According to optB88-vdW, In2Rh (I4/mcm) has an atomic volume of 20.8 Å3/atom.

At the MS-PBEl level, hcp ruthenium metal shows a density of states within about 0.2 eV of the Fermi energy of 0.759 states/eV per atom and an average Fermi velocity of 6.742 10⁵ m/s.

According to WC, Cd3Se2Te (P3m1) (biaxially strained by +3% in the (0001) plane) has an atomic volume of 31.3 Å3/atom.

At the PBEsol level, CoCu4In (F-43m) (remark: not the ground state) shows an atomic volume of 12.8 Å3/atom.

According to r2SCAN, ordered Ga0.4Sc0.6N (R3m) has a lowest Γ-point phonon frequency excluding acoustic modes (imaginary reported as negative) of 57.68 cm^-1, an average ε∞ of 6.152, a zero-frequency electronic refractive index (directional average) of 2.480 and a birefringence Δn (ne − no) of -0.066.

At the HSE06 level, CoHfNiTa (Amm2) shows a lowest Γ-point phonon frequency excluding acoustic modes (imaginary reported as negative) of 102.5 cm^-1.

According to Stillinger-Weber (force field), cadmium(II) sulfide (R3m) (biaxially strained by +0.75% in the (0001) plane) has a lowest Γ-point phonon frequency excluding acoustic modes (imaginary reported as negative) of 53.79 cm^-1.

At the HSE06 level, OPdRb2Se (Imm2) (sheared by +1.8% between the [010] and [001] axes) (remark: without LO-TO splitting) shows a highest phonon wavenumber at q = 0 (without LO–TO splitting) of 423 cm^-1.